First-principles data

According to DFT-r2SCAN, a thin (101)-oriented layer of Ta5W4Zn (≈13-Å-thick layer, film plane {510} in the underlying cubic frame, outermost Ta exchanged for Nb) has a density of states within about 0.2 eV of the Fermi energy of 0.660 states/eV per atom.
According to r²SCAN-L, a Ru-on-Nb substitution in hexagonal lithium niobite (LiNbO2) (No. 194) (1-in-8 replacement) (remark: doubtful: it includes the strain energy of another functional's geometry) has a substitutional energy of 5.19 eV.
According to DFT-PBEsol, S substituting for N in MoN (P3m1) (1 in 18) has a density of states within about 0.4 eV of the Fermi energy of 0.534 states/eV per atom.
According to optB88-vdW, a thin (100)-oriented layer of TiMo2Al2 (thickness: approx. 10 Å, indexing: ordered cell) has a density of states within about 0.2 eV of the Fermi energy of 0.732 states/eV per atom.
According to SCAN+rVV10, Nb4WC2N3 (P-6m2) has a density of states within about 0.4 eV of the Fermi energy of 0.316 states/eV per atom.
At the DFT-r2SCAN level, rhombohedral Ti2PbN (No. 166) shows a volume of 15.3 Å^3/atom.
At the DFT-PBEsol level, a Sn-on-vanadium substitution in orthorhombic vanadium(II) selenide (VSe) (No. 63) (1-in-16 replacement) shows a net spin magnetization integrated over the cell of 3 μ_B and a maximum spin magnetic moment on a single atom of 2.206 μ_B.
According to optPBE-vdW, a thin (11-20)-oriented layer of GaAl3P3As (approximately 10 Å thick, indexed in the ordered unit cell, with Sb on the outermost As sites) has an electron affinity (EA) of 4.04 eV.